Simulation summary

## MnFeF5 (space group C2/c), (11-2) surface, ending in 2 F over F
r2SCAN+U results
surface energy: 0.4 J/m²

## rhombohedral perovskite cesium germanium chloride, (11-20) surface plane, outermost layer Cl, subsurface CsGeCl
r2SCAN+rVV10 results
surface energy: 0.2 J/m²

## ZnIn2SnO6 (space group R3), (11-20) surface plane, outermost layer O, subsurface O, O and ZnIn2Sn, from the bulk band edges
DFT (r2SCAN) results
electron affinity: 5.8 eV

## CaFe2O4-type strontium yttrium oxide, Sr on the Y site, Wyckoff 4c, x = 0.08, y = 0.25, z = 0.39
r2SCAN with HSE06 band edges results
remark: further charges may be stable
zero phonon line (electron capture at charge 0): 4.26 eV
relaxation energy (electron capture at charge 0): 0.97 eV
mean phonon energy (electron capture at charge 0): 50 meV
lower bound on the Huang Rhys factor (electron capture at charge 0): 19.5
classical barrier to nonradiative capture (electron capture at charge 0): 2.79 eV
emission peak if radiative (electron capture at charge 0): 3.29 eV

## (VxTi1−x)2O3 (x = 0.75) (space group C2/c), substitutionally disordered alloy
r2SCAN+U results
formation energy: -2.7 eV per atom

## 1T-zirconium disulfide, Zr-site Sc, optimal growth conditions for forming the defect
r2SCAN+rVV10 with HSE06 band edges results
formation energy with Fermi level in mid gap: 0.55 eV

## strontium titanate (space group Imma), missing O atom, 8g site at (0.25, 0.51, 0.25)
DD-RSH-CAM results
remark: further charges may be stable; By its imaginary polar vibration the perfect crystal would distort at 0 K, and these numbers are for the undistorted form
transition level above valence band (+2/+1): 4.31 eV
transition level below conduction band (+2/+1): 0.00 eV
transition level above valence band (+1/0): 4.31 eV
transition level below conduction band (+1/0): 0.00 eV

## La2CuO4 (space group Cmce), (110) surface, ending in Cu over La and, on the other side, ending in La over O
DFT (r2SCAN) results
mean surface energy: 1.10 J/m²
empty surface states below conduction bottom: 0.48 eV
mean tensile surface stress averaged over directions: 0.1 N/m